compound  case  functional  remark  result
bare RuAl(110)  surface Al atom (bonded to 6 Ru and 3 Al, and to 2 C and Co of the adsorbate; 0.2 Å below the adsorbate-free surface's top heavy atom) beside intact adsorbed CoCp(CO)2, coverage 1.00 per nm²  RPBE ΔSCF on r2SCAN+rVV10 geometries  its lab check passed, but had no case like this  Al 2p3/2 relative binding energy (substrate line set to zero) 0.65 eV
clean (0001)-oriented α-Al2O3 surface  Al atom (in C4H10AlO; bonded to O and C, and to 3 O of the surface) of reacted AlMe2(OiPr) (split into C4H10AlO (on Al and O) and CH3 (on Al)), coverage 0.73 per nm²  HSE06 ΔSCF on r2SCAN+rVV10 geometries  not checked against measurements; other products may be lower  E_B(Al 2p3/2) − E_B(Al 2p3/2 of gaseous AlMe2(OiPr), site bonded to O and 2 C) 0.52 eV
clean NiAl(110)  Al atom (bonded to 2 C, and to 2 Ni of the surface) of intact adsorbed AlHMe2, coverage 1.08 per nm²  RPBE ΔSCF on r2SCAN+rVV10 geometries  its lab check passed, but had no case like this; partly dissociated, with a bond stretched by over 18%  Al 2p3/2 relative binding energy (substrate line set to zero) -0.17 eV